First-principles data

r2SCAN+rVV10 run on zinc blende AlN with Mg on 6.25% of the cation sites and Mo on 2.08% of the cation sites, stress-free, one quasi-random Al44Mg3MoN48 cell finished: effective coordination number of nitrogen = 3.9, mean interatomic distance from N to its bonded neighbors = 1.897 angstrom
r2SCAN+rVV10 run on Ga/Y co-substituted AlN in the layered hexagonal phase, kept flat, with cation-site fractions of 8.33% and 8.33%, respectively, relaxed lattice parameters and positions (zero stress), one Al₄₀Ga₄Y₄N₄₈ SQS, no configurational averaging finished: effective coordination number of nitrogen = 4.4, mean interatomic distance from N to its bonded neighbors = 1.968 angstrom
r2SCAN+rVV10 run on zinc blende AlN with Zn on 12.5% of the cation sites and W on 4.17% of the cation sites, stress-free, one quasi-random Al40Zn6W2N48 cell finished: effective coordination number of nitrogen = 3.9, mean interatomic distance from N to its bonded neighbors = 1.900 angstrom
r2SCAN+rVV10 run on ZB GaN containing 12.5% beryllium and 12.5% germanium (cation basis), relaxed lattice parameters and positions (zero stress), one Ga₃₆Be₆Ge₆N₄₈ SQS, no configurational averaging finished: effective coordination number of nitrogen = 3.9, mean interatomic distance from N to its bonded neighbors = 1.909 angstrom
r2SCAN+rVV10 run on cubic rocksalt (B1) AlN with lithium and hafnium substituting 4.17% and 8.33% of the cations, respectively, relaxed lattice parameters and positions (zero stress), one Al₄₂Hf₄Li₂N₄₈ SQS, no configurational averaging finished: effective coordination number of nitrogen = 5.8, mean interatomic distance from N to its bonded neighbors = 2.042 angstrom
r2SCAN+rVV10 run on zinc blende GaN with Ca on 25% of the cation sites and Ge on 25% of the cation sites, stress-free, one quasi-random Ga24Ca12Ge12N48 cell finished: effective coordination number of nitrogen = 3.3, mean interatomic distance from N to its bonded neighbors = 1.952 angstrom
r2SCAN+rVV10 run on Li/Si co-substituted GaN in the layered hexagonal phase, kept flat, with cation-site fractions of 12.5% and 25%, respectively, relaxed lattice parameters and positions (zero stress), one Ga₃₀Si₁₂Li₆N₄₈ SQS, no configurational averaging finished: effective coordination number of nitrogen = 3.7, mean interatomic distance from N to its bonded neighbors = 1.898 angstrom
r2SCAN+rVV10 run on cubic rocksalt (B1) AlN with beryllium and germanium substituting 12.5% and 12.5% of the cations, respectively, relaxed lattice parameters and positions (zero stress), one Al₃₆Be₆Ge₆N₄₈ SQS, no configurational averaging finished: effective coordination number of nitrogen = 5.5, mean interatomic distance from N to its bonded neighbors = 1.988 angstrom
r2SCAN+rVV10 run on B/Lu co-substituted AlN in the layered hexagonal phase, kept flat, with cation-site fractions of 4.17% and 4.17%, respectively, relaxed lattice parameters and positions (zero stress), one Al₄₄B₂Lu₂N₄₈ SQS, no configurational averaging finished: effective coordination number of nitrogen = 4.1, mean interatomic distance from N to its bonded neighbors = 1.909 angstrom
r2SCAN+rVV10 run on wurtzite GaN co-doped with Be (25% of cation sites) and Zr (25% of cation sites), relaxed lattice parameters and positions (zero stress), one Ga₂₄Be₁₂Zr₁₂N₄₈ SQS, no configurational averaging finished: effective coordination number of nitrogen = 3.6, mean interatomic distance from N to its bonded neighbors = 1.921 angstrom
r2SCAN+rVV10 run on ZB AlN containing 4.17% boron and 4.17% gadolinium (cation basis), relaxed lattice parameters and positions (zero stress), one Al₄₄B₂Gd₂N₄₈ SQS, no configurational averaging finished: effective coordination number of nitrogen = 3.8, mean interatomic distance from N to its bonded neighbors = 1.880 angstrom